Q: What does HISS give for YLuPSbO8 (No. 119) (in the YLuPAsO8 lattice)?
A: The calculated E_g (direct) is 6.326 eV.